First-principles data

BeCdSSe (R3m, no. 160); PET-OMat-S (machine-learned potential); Voigt–Reuss–Hill shear modulus: 21.40 GPa; Young's modulus E in the Hill approximation: 57.20 GPa; elastic stiffness constant C11: 81.20 GPa; elastic stiffness constant C12: 40.16 GPa; elastic stiffness constant C13: 38.67 GPa; elastic stiffness constant C33: 141.8 GPa
Hg4SSe3 (C2/m, no. 12); r2SCAN meta-GGA; average of the 6 shortest interatomic distances from the Hg site: 2.850 angstrom
Al5NbTi6 (P2/m, no. 10); BLYP; DOS near E_F (about ±0.4 eV): 0.861 states/eV per atom
Ni9Al2Si (P4/mmm), at 1.5 GPa; r2SCAN meta-GGA; volume change: -0.687 %
Gd2B3C2 (Cmmm); HSE06 hybrid DFT; magnetic moment per atom: 2.06 Bohr magnetons per atom
Ni7V (Fm-3m, no. 225), ε_biax = +3% in the (001) plane; DFT-LDA (remark: doubtful); E(ε) − E(0): 14.14 meV/atom; average of the two in-plane principal stresses (tension taken as positive): 6.817 GPa
Ga2HfRu (Cmcm, no. 63), using the HfCoGa2 cell parameters; GAM; calculated energy band gap: 0.00 eV
CrNa3O8 (I-42m, no. 121); RS-DDH; magnetic moment per atom: 0.08 Bohr magnetons per atom
GePdSiY (Cmcm, no. 63), ε_biax = +1.5% in the (010) plane; r2SCAN meta-GGA; DOS near E_F (about ±0.2 eV): 0.288 states/eV per atom; E(ε) − E(0): 2.419 meV/atom; average of the two in-plane principal stresses (tension taken as positive): 1.429 GPa
Cu8Pt (I4/mmm, no. 139); EAM (force field); V/N: 11.7 A^3/atom
Al4In2P5Sb (P3m1, no. 156); PET-OMAD-S (machine-learned potential); E_f: -0.34 eV atom⁻¹
Br6MgTi (R-3, no. 148); vdW-DF3-opt1; hole effective mass (harmonic mean over directions): 0.582 mₑ
manganese aluminum (Pm-3m, no. 221), (110)-plane biaxial strain: +1%, cell clamped out of plane; DFT-LDA; magnetic moment per atom: 0.96 Bohr magnetons per atom
Hg3S2Se4Zn3 (Cm, no. 8); MACE-MPA-0 (machine-learned potential); bulk modulus: 50 GPa
scandium niobate (Cmmm, no. 65), [100] axis strained uniaxially by -0.8%; DFT (PBEsol); lowest ω_opt(Γ) (< 0 if imaginary): -125.3 1/cm; mean electronic dielectric constant ε_∞: 5.819; directionally averaged long-wavelength refractive index: 2.412
wolframite-type iron tungstate, (001)-plane biaxial strain: +2.25%, cell clamped out of plane; r2SCAN meta-GGA; average nearest-neighbor distance: 1.905 angstrom; shortest O nearest-neighbour distance: 1.820 angstrom; maximum first-shell bond length around oxygen: 2.148 angstrom
BiSbSiZn (I2_12_12_1, no. 24); r2SCAN0; V/N: 28.3 A^3/atom
BaBe2ZnB2O6F2 (P-3), at 2 GPa; HSE06 hybrid DFT; calculated min. direct gap: 7.587 eV
lanthanum antimonide (P4/mmm, no. 123); PET-OMat-S (machine-learned potential) (remark: without LO-TO splitting); maximum zone-center phonon frequency (no LO-TO splitting): 93 1/cm
AlNi4Zr5 (P4/m, no. 83), [110] axis strained uniaxially by -1.6%; DFT (PBEsol); V/N: 16.5 A^3/atom
HfFeHg4 (F-43m); DFT (PBEsol); lowest ω_opt(Γ) (< 0 if imaginary): -65.17 1/cm
La8Pd2Se2S3O (C2/m), at 3 GPa; r2SCAN meta-GGA; V/N: 25.0 A^3/atom
NaPoRb (P4/nmm, no. 129); Hartree-Fock; threshold energy for strong absorption (10 per micrometer): 7.174 eV; R at 589 nm: 6.919 %; refractive index n (λ = 589 nm): 1.714; extinction coefficient κ (λ = 589 nm): 0.000; refractive index n (λ = 193 nm): 2.037; extinction coefficient κ (λ = 193 nm): 0.000
V2Fe (I4/mmm); r2SCAN meta-GGA (remark: doubtful); bulk modulus: 170 GPa
Au4Ge3SiY4 (Cm, no. 8); r2SCAN meta-GGA; DOS near E_F (about ±0.4 eV): 0.400 states/eV per atom
ScAl3N4 (R3m), -0.75% biaxial strain in the (11-20) plane; HSE06 hybrid DFT; calculated energy band gap: 4.19 eV
TiW2Se4Te2 (P3m1); r2SCAN meta-GGA (remark: doubtful: it includes the strain energy of another functional's geometry); E_f: -0.56 eV atom⁻¹
CCo2Sc (P6_222, no. 180), [1-100] axis strained uniaxially by +1.2%; r2SCAN meta-GGA; V/N: 11.3 A^3/atom
BaCdGa2Mg (F222, no. 22); r2SCAN meta-GGA; density: 5.431 g/cm3; average nearest-neighbor distance: 2.870 angstrom; unit-cell parameter a: 6.604 angstrom; lattice constant b: 11.55 angstrom; c lattice constant: 19.89 angstrom; average of the 4 shortest interatomic distances from the Cd site: 2.835 angstrom
Fe3MnSi4 (R3, no. 146), (0001)-plane biaxial strain: +1.6%, cell clamped out of plane; r2SCAN meta-GGA; DOS near E_F (about ±0.2 eV): 0.592 states/eV per atom; DOS spin polarization near E_F: -76.37 %; highest spin magnetic moment among all atomic sites: 2.029 μB
scandium oxide (R3m, no. 160); DFT-LDA (remark: doubtful: it includes the strain energy of another functional's geometry); relative energy E_rel (reference: C2/m structure): 66.52 meV/atom
AgRh7 (Fm-3m, no. 225), ε_biax = -2.4% in the (001) plane; r2SCAN+rVV10; DOS near E_F (about ±0.2 eV): 1.391 states/eV per atom; E(ε) − E(0): 19.59 meV/atom; average of the two in-plane principal stresses (tension taken as positive): -9.652 GPa